First-principles data

## bare Ni(111) surface, ordered monolayer of the sulfonic acid C8H18O3S (R-SO3H → RSO3* + ½ H2, R = octyl), Γ = 3.21 molecules nm⁻², 1/cell
r2SCAN+rVV10 on rev-vdW-DF2 geometries results
remark: not checked against measurements; uncertain by about 0.2 μB
change in spin moment of the ferromagnetic slab upon adsorption: 0.2 μB per molecule

## bare Co(0001) surface, ordered monolayer of the carboxylic acid C12H24O3 (R-COOH → RCOO* + ½ H2, R = 11-hydroxyundecyl), Γ = 5.44 molecules nm⁻², 2/cell
BEEF-vdW on rev-vdW-DF2 geometries results
remark: not checked against measurements; uncertain by about 0.2 μB
change in spin moment of the ferromagnetic slab upon adsorption: 0.0 μB per molecule